We ran DFT-HSE06 on an interstitial Rh atom in 4H-silicon carbide (4H polytype, charge +1, spin 1, about C3v symmetry, nucleus: Si with 4 C at 1.86 to 1.95 Å and 1 Rh at 2.57 Å, 2.57 Å from the atom with the most spin, mean of 3 alike) (remark: the ground state is unsure; the isotropic part lacks core polarization) and found that its Si-29 contact hyperfine constant is -11.7 MHz and its A_dip(²⁹Si) (A∥ = A_iso + 2A_dip) is 0.79 MHz.

We ran DFT-HSE06 on Au on Si's site next to Sn on Si's site in diamond cubic Si in Fd-3m (charge 0, spin 1/2, about Cs symmetry, nucleus: Si with 4 Si at 2.35 to 2.37 Å, 2.36 Å from the atom with the most spin, mean of 2 alike) (remark: the isotropic part lacks core polarization) and found that its Si-29 contact hyperfine constant is -13.4 MHz and its A_dip(²⁹Si) (A∥ = A_iso + 2A_dip) is -3.98 MHz.